Calculated properties

Formula & Space group & Theory & Result \\
\hline
Cs2LiPuI6 & C2/m & r2SCAN+rVV10 & DOS effective mass md* of the conduction band 16 m_0; Nc at 300 K 1.7e+21 cm⁻³; splitting between the lowest CB and the next like-spin CB 0.00 eV; DOS effective mass m*_DOS (holes) 19 m_0; hole effective density of states (Nv) at 300 K 2.1e+21 cm⁻³; energy separation to the next valence band of the same spin 0.12 eV \\
double perovskite Ca2FeReO6 & - & r2SCAN+U & DOS effective mass md* of the conduction band 3.1 m_0; Nc at 300 K 1.4e+20 cm⁻³; splitting between the lowest CB and the next like-spin CB 0.00 eV; energy of the opposite-spin conduction band minimum above the CBM 0.49 eV; mh* 1.7 m_0; DOS effective mass m*_DOS (holes) 2.8 m_0 \\
K3Na2TlCl6 & C2/m & r2SCAN+rVV10 & DOS effective mass md* of the conduction band 1.2 m_0; Nc at 300 K 3.2e+19 cm⁻³; splitting between the lowest and second-lowest conduction bands 0.65 eV; mh* 3.7 m_0; DOS effective mass m*_DOS (holes) 4.6 m_0; hole effective density of states (Nv) at 300 K 2.5e+20 cm⁻³ \\
MgPdTeO6 & P-31c & DFT-r2SCAN & DOS effective mass md* of the conduction band 8.4 m_0; Nc at 300 K 6.1e+20 cm⁻³; splitting between the lowest and second-lowest conduction bands 0.03 eV; mh* 3.4 m_0; DOS effective mass m*_DOS (holes) 12 m_0; hole effective density of states (Nv) at 300 K 1.1e+21 cm⁻³ \\
NaAg2PO4 & I-42m & DFT-r2SCAN & DOS effective mass md* of the conduction band 0.44 m_0; Nc at 300 K 7.2e+18 cm⁻³; splitting between the lowest and second-lowest conduction bands 4.23 eV; mh* 1.0 m_0; DOS effective mass m*_DOS (holes) 1.1 m_0; hole effective density of states (Nv) at 300 K 3e+19 cm⁻³ \\
Sr2CuUO6 & C2/m & DFT-r2SCAN & DOS effective mass md* of the conduction band 31 m_0; Nc at 300 K 4.4e+21 cm⁻³; splitting between the lowest CB and the next like-spin CB 0.00 eV; mh* 2.5 m_0; DOS effective mass m*_DOS (holes) 5.6 m_0; hole effective density of states (Nv) at 300 K 3.3e+20 cm⁻³ \\
MgNi2O4 & I41/a & r2SCAN+U & DOS effective mass md* of the conduction band 2.6 m_0; Nc at 300 K 1.1e+20 cm⁻³; splitting between the lowest CB and the next like-spin CB 0.03 eV; energy of the opposite-spin conduction band minimum above the CBM 1.42 eV; mh* 1.8 m_0; DOS effective mass m*_DOS (holes) 1.1 m_0 \\
Tl2MnCl4 & P21/m & r2SCAN+U+rVV10 & DOS effective mass md* of the conduction band 0.98 m_0; Nc at 300 K 2.4e+19 cm⁻³; splitting between the lowest CB and the next like-spin CB 0.14 eV; mh* 2.9 m_0; DOS effective mass m*_DOS (holes) 8.0 m_0; hole effective density of states (Nv) at 300 K 5.6e+20 cm⁻³ \\